With GGA-PBEsol, we obtain for ZnCr2O4 [Fd-3m] a static permittivity of 11.

When Ba(N3)2 (P21/m) is measured, the static permittivity is 7.7. With r2SCAN+rVV10, we obtain for monoclinic barium diazide [P2_1/m] a static permittivity of 7.